Computed values

compound & case & theory & remark & result \\
\hline
gas-phase dissociative ionization e⁻ + Hdmamp → CH2NMe2⁺ + (CH3)2COH + 2 e⁻ & parent molecule: 1-dimethylamino-2-methyl-2-propanol & ωB97M-V//ωB97X-D3(BJ) & - & thermochemical threshold E_th(0 K) 8.74 eV \\
formation of 2 SiH3* from adsorbed Si2H6 on the Si-terminated (011) facet of PtSi (axis lengths c > a > b) & - & optB88-vdW//rev-vdW-DF2 & the same calculation in rev-vdW-DF2 missed its lab check & forward activation barrier from the adsorbed reactant 0.64 eV; apparent activation barrier, referenced to the gas-phase reactant 0.20 eV \\
loss of H from the side group of cyclo[C(C(C)(CH3))CHCHC(CO)CHCH]* to the surface, giving cyclo[C(C(C)(CH2))CHCHC(CO)CHCH]* + H*, on Ru(10-11) & - & optB88-vdW//rev-vdW-DF2 & not checked against measurements & ΔE_r (each adsorbed species calculated separately) -0.16 eV \\
amorphous Ga2O3 containing an F_i defect & -1 charge state, F as fluoride coordinated to two Ga atoms at 2.00 and 2.14 Å & r2SCAN meta-GGA & a learned potential made the glass & maximum harmonic wavenumber ν̃_max of the defect atoms, host held fixed 363 cm^-1; Bader charge q_Bader of that F -0.80 e \\
SiH on Rh(111) & periodic surface cell of 1.01 square nanometres & rev-vdW-DF2 & lies above a mixture of thinner and denser layers in rev-vdW-DF2 & WF at 13.9 per nm² 4.30 eV; mean atoms-in-molecules (Bader) net charge per adsorbate at 13.9 per square nanometre 0.54 e \\
amorphous TiO2 surface bearing 4.1 OH groups per nm² & reaction [C6H5N]H* + Ru(EtCp)2 → [C6H5N]Ru(EtCp)* + EtCpH (Ru(EtCp)2 = bis(ethylcyclopentadienyl)ruthenium) at a full inhibitor layer of aniline (bound by aniline + OH* → C6H6N* + H2O; 2.7 per nm²), less one molecule per cell,, 1.46 nm² periodic slab model & r²SCAN+rVV10 & not checked against measurements; an unconfirmed saddle; one patch of a glass that a learned potential made & E_TS relative to the separated reactants 1.33 eV; surface reaction barrier starting from the adsorbed state 2.46 eV \\
Co_i in a-SiOCN:H (11% H) & for q = 0, averaged over cells with only the lowest-energy site of each counted & PBEsol on r²SCAN geometries & not checked against measurements; the glass is a bond-switching model; this method may prefer other sites & E_sol vs. bulk Co 2.21 eV; solution energy with a gas-phase Co atom as reference -3.61 eV \\
interstitial B at the Σ5 (310)[001] symmetric tilt grain boundary in bcc Mo & GB area per B atom 0.31 nm², pulled perpendicular to the GB at 0 K with Poisson contraction suppressed, GBs spaced 13 Å apart in a 52-site bicrystal of minimum transverse size 5.2 Å & r2SCAN meta-GGA & not checked against measurements; too small to tell from the scatter between runs & ideal tensile strength change vs. pristine GB 1.6 % \\
process e⁻ + GeH2(OH)2 → GeH2(OH)⁻ + OH (DEA, gas phase) & - & r²SCAN-D4//ωB97X-D3(BJ) & not checked against measurements & thermochemical threshold E_th(0 K) 2.66 eV \\
interstitial H in amorphous In-Ga-Zn oxide (In:Ga:Zn = 3:1:1) & - & HSE06 (relaxed in HSE06) & a learned potential made the glass; not checked against measurements; the RPA puts such levels lower in energy; some of its traps are shallow in r2SCAN, and may ionise in a larger cell & inter-sample standard deviation of the +1/-1 thermodynamic charge transition level, between the lowest-energy sites of each charge state 0.11 eV \\
amorphous In-Ga oxide (In:Ga = 3:1) & In atom (bonded to 6 O at 2.11 to 2.27 Å), defect-free, quenched sample 2 & r2SCAN meta-GGA & such values missed their lab check, which had only other elements; a learned potential made the glass & quadrupole coupling constant C_Q of ¹¹⁵In 214 MHz; electric field gradient asymmetry parameter 0.39 \\
amorphous indium gallium zinc oxide with an atomic ratio of In:Ga:Zn = 4:1:1 & O atom (neighbours Zn at 1.93 Å (which has 4 O), Zn at 1.94 Å (4 O), In at 2.01 Å (5 O), Zn at 2.16 Å (5 O)), pristine, quenched model 1 & HSE06 ΔSCF on r²SCAN geometries & not checked against measurements; a learned potential made the glass & O 1s core-level binding energy shift relative to the O average in the defect-free film 0.00 eV \\
gas-phase dissociation Ga(O)Me → GaMe + O & - & PBE0-D3(BJ)//ωB97X-D3(BJ) & not checked against measurements & bond dissociation energy (BDE) at 0 K 4.26 eV \\
NO on Si(100)-(2×1) with each dimer atom capped by a single Cl & coverage 0.85 per nm², reacted: its N on 2 Si, its O on 1 Si, inserted into a surface bond, and in the surface 2 Si-Si bonds opened & r²SCAN+rVV10 & not checked against measurements; other products may be lower & reactive adsorption energy from the gas (negative if exothermic) -1.46 eV \\
amorphous Al2O3 surface bearing 7.2 OH groups per nm² & reaction O-[C3H9Si]* + GaMe3 → O-GaMe2* + [C3H9Si]Me (GaMe3 = trimethylgallium) at a full inhibitor layer of (dimethylamino)trimethylsilane (bound by SiMe3(NMe2) + H* → SiC3H9* + C2H7N; 2.7 per nm²), less one molecule per cell,, 1.11 nm² supercell, gas pressure 10 Pa & transition-state theory on ωB97M-V//r²SCAN+rVV10 & not checked against measurements; an unconfirmed saddle; one patch of a glass that a learned potential made; the slab has a lower form; with estimated vibrations & log10 of the site-normalized net reaction rate in s⁻¹ at 150 °C, with competing channels neglected -15.2; log10 of the site-normalized net reaction rate in s⁻¹ at 250 °C, with competing channels neglected -12.6; log10 of the site-normalized net reaction rate in s⁻¹ at 350 °C, with competing channels neglected -11.0 \\
Σ73 (830)[001] symmetric tilt grain boundary in fcc Ir & - & r2SCAN meta-GGA & not checked against measurements & work of separation 4.83 J m⁻² \\